Crystal & System & Method & Remark & Outward translational energy of desorbed MoF (estimated, 15.35 eV recoil) [eV] \\
\hline
Mo(110), with half a layer of O in threefold hollows (2×1), then modified (added F: 7.2 per nm²) & recoil ejection of MoO from the surface, kick along the outward normal to the group MoO as a whole with ligands that it shared with its neighbours, which has 10 Mo-Mo, 1 Mo-F, 1 Mo-O and 2 O-Mo bonds to the surface and whose Mo lies 1.42 Å below the highest atom, 1.12 nm² cell at 0 K & r2SCAN molecular dynamics & not checked against measurements & 1.53 \\